Calculated properties

r2SCAN meta-GGA run on MgNiAu6 (P4/mmm, #123) finished: spectral reflectance R(λ) at 450 nm = 54 %, spectral reflectance R(λ) at 550 nm = 63 %, spectral reflectance R(λ) at 633 nm = 72 %, spectral reflectance R(λ) at 650 nm = 73 %
r2SCAN meta-GGA run on LaPtH5 (C2/c, #15) finished: spectral reflectance R(λ) at 450 nm = 22 %, spectral reflectance R(λ) at 550 nm = 26 %, spectral reflectance R(λ) at 633 nm = 27 %, spectral reflectance R(λ) at 650 nm = 27 %
r2SCAN meta-GGA run on Zr3InC2 MAX phase finished: spectral reflectance R(λ) at 450 nm = 44 %, spectral reflectance R(λ) at 550 nm = 49 %, spectral reflectance R(λ) at 633 nm = 49 %, spectral reflectance R(λ) at 650 nm = 48 %
r2SCAN meta-GGA run on HfPd6Pt5 (Immm, #71) finished: spectral reflectance R(λ) at 450 nm = 60 %, spectral reflectance R(λ) at 550 nm = 66 %, spectral reflectance R(λ) at 633 nm = 68 %, spectral reflectance R(λ) at 650 nm = 69 %
r2SCAN meta-GGA run on Sr2MgPd2Zn (Ibam) finished: spectral reflectance R(λ) at 450 nm = 47 %, spectral reflectance R(λ) at 550 nm = 63 %, spectral reflectance R(λ) at 633 nm = 69 %, spectral reflectance R(λ) at 650 nm = 71 %
r2SCAN meta-GGA run on Pt2PdGa (Fmmm, #69) finished: spectral reflectance R(λ) at 450 nm = 56 %, spectral reflectance R(λ) at 550 nm = 65 %, spectral reflectance R(λ) at 633 nm = 64 %, spectral reflectance R(λ) at 650 nm = 63 %
r2SCAN meta-GGA run on Dy2Pd2Cd (P4/mbm) finished: spectral reflectance R(λ) at 450 nm = 47 %, spectral reflectance R(λ) at 550 nm = 47 %, spectral reflectance R(λ) at 633 nm = 55 %, spectral reflectance R(λ) at 650 nm = 57 %
r2SCAN+U run on Li4AgCu3F12 (Im-3, #204) finished: spectral reflectance R(λ) at 450 nm = 6 %, spectral reflectance R(λ) at 550 nm = 8 %, spectral reflectance R(λ) at 633 nm = 4 %, spectral reflectance R(λ) at 650 nm = 4 %
r2SCAN meta-GGA run on ordered ScZr0.5Ti0.5P2 (P2/m, #10) finished: spectral reflectance R(λ) at 450 nm = 39 %, spectral reflectance R(λ) at 550 nm = 40 %, spectral reflectance R(λ) at 633 nm = 38 %, spectral reflectance R(λ) at 650 nm = 38 %
r2SCAN+rVV10 run on Pt2Te (Cmcm) finished: spectral reflectance R(λ) at 450 nm = 53 %, spectral reflectance R(λ) at 550 nm = 56 %, spectral reflectance R(λ) at 633 nm = 58 %, spectral reflectance R(λ) at 650 nm = 58 %
r2SCAN meta-GGA run on Zr6CuO (P-1, #2) finished: spectral reflectance R(λ) at 450 nm = 54 %, spectral reflectance R(λ) at 550 nm = 54 %, spectral reflectance R(λ) at 633 nm = 56 %, spectral reflectance R(λ) at 650 nm = 56 %
r2SCAN meta-GGA run on Sc5Ru4Cd (P4/mmm) finished: spectral reflectance R(λ) at 450 nm = 40 %, spectral reflectance R(λ) at 550 nm = 45 %, spectral reflectance R(λ) at 633 nm = 41 %, spectral reflectance R(λ) at 650 nm = 40 %